DFT results

Calculations on Nb4CoRh3 [Fmm2] with r2SCAN (remark: doubtful: the cell and its end members may not have kept one structure) yield a mixing energy relative to NbRh and NbCo in the Pmma structure of 25.41 meV atom⁻¹.